* S vacancy plus F close to the interface between amorphous HfO₂ and a WS₂ monolayer, 1.5 Å inside the WS₂ monolayer, measured from interface 1: HSE06+D3(BJ) (remark: one site in one model; not checked against measurements) binding energy (positive if bound) relative to interstitial F 0.9 Å into the amorphous HfO2 (Fermi level at the VBM of monolayer WS2) 2.06 eV, binding energy (positive if bound) relative to interstitial F 0.9 Å into the amorphous HfO2 (Fermi level at mid-gap of monolayer WS2) -0.01 eV